Computed values

Li5Sn [P6/mmm] was studied in r²SCAN, where its shear modulus equals 16 GPa and its elastic modulus (E) equals 40 GPa.